Calculated properties

Within DFT-PBEsol, Co (cobalt metal) [P6₃/mmc] (uniaxial strain ⊥ (112̄0), zero transverse strain) (remark: not checked against measurements; approximate; only a few wavevectors were tested) is found to have a true stress at the first instability (an elastic one) of 26.1 GPa and an engineering tensile strain at the first instability of 11.8 %. FeAl (iron monoaluminide) [Pm3̄m] (stretched along [100], otherwise unconstrained) was studied in DFT-r2SCAN (remark: not checked against measurements; a lower, probably false magnetic state was set aside; run without spin, though a magnetic state lies lower at the highest stress; approximate; only a few wavevectors were tested), where its true stress at the first instability (by a soft phonon) equals 9.30 GPa and its engineering tensile strain at the first instability equals 5.4 %. Within DFT-r2SCAN, NbAl₃ (niobium trialuminide) [I4/mmm] (D0₂₂ structure, equibiaxial tensile loading of the (110) plane, plane normal stress-free) (remark: not checked against measurements; approximate; only a few wavevectors were tested) is found to have a true stress at the first instability (by a soft phonon) of 23.9 GPa and an engineering biaxial strain at the first instability of 13.5 %. Within DFT-r2SCAN, TaAl3 [I4/mmm] (D022 structure, in tension along [111], other stresses relaxed) (remark: not checked against measurements; approximate; only a few wavevectors were tested) is found to have a true stress at the first instability (by a soft phonon) of 21.7 GPa and an engineering tensile strain at the first instability of 13.9 %.